2H-aluminum nitride, P$_{\mathrm{N}}$, total magnetic moment 0 μB for q = +2 and 1 μB for q = +1, metastable configuration at q = +2 by HSE (remark: a lower electronic state was found; such values missed their lab check) → energy released on relaxing charge state +2 from the equilibrium geometry of charge state +1 to its own 1.07 eV, energy released on relaxing charge state +1 from the equilibrium geometry of charge state +2 to its own 3.17 eV
Al2SbAs in P-4m2, Mo on Al's site, an ordered alloy by r²SCAN+rVV10 → nearest-neighbour Mo–As distance, charge state +1 2.51 Å, displacement of Mo from the lattice site in charge state +1 0.12 Å, nearest-neighbour Mo–As distance, charge state 0 2.53 Å, displacement of Mo from the lattice site in charge state 0 0.28 Å